Computed values

| crystal | space group | case | functional | remark | result |
|---|---|---|---|---|---|
| Ca2AuGa3 intermetallic | Cm | - | HSE06 | - | density of states within about 0.2 eV of the Fermi level 0.328 states/eV per atom; shear modulus (Hill average) 37.03 GPa; Young's modulus (Hill average) 91.94 GPa; Poisson's ratio (Hill average) 0.241; longitudinal speed of sound in a polycrystal 4.166 km/s; transverse speed of sound in a polycrystal 2.433 km/s |
| cesium strontium cadmium sulfide (Cs2SrCd2S4) | C2/m | - | SevenNet-l3i5 (machine-learned potential) | without LO-TO splitting | highest zone-center phonon frequency 282 cm⁻¹ |
| InB2P2Sb | P3m1 | - | PBEsol | - | density of states within about 0.2 eV of the Fermi level 0.175 states/eV per atom; shear modulus (Hill average) 47.33 GPa; Young's modulus (Hill average) 121.0 GPa; elastic constant C11 138.1 GPa; elastic constant C12 57.23 GPa; elastic constant C13 53.44 GPa |
| strontium manganese tin germanide (Sr4Mn4SnGe3) | I4mm | - | PBEsol | not the ground state | formation energy -0.2 eV per atom |
| Sc3Zn2Ga intermetallic | P-3m1 | - | LDA (VWN) | - | density of states within about 0.2 eV of the Fermi level 0.830 states/eV per atom |
| γ′-tetracobalt nitride | - | (111)-plane biaxial strain: -3% | PBEsol | without LO-TO splitting | highest zone-center phonon frequency 696 cm⁻¹ |
| AlGa2BN4 | P-42m | (001)-plane biaxial strain: +1.5% | PET-OMAD-S (machine-learned potential) | - | energy relative to the unstrained cell 4.585 meV/atom; mean in-plane stress, positive in tension 5.005 GPa |
| Al2GaAs2Sb | Imm2 | - | PBEsol+D3(BJ) | - | volume 24 Å³ per atom |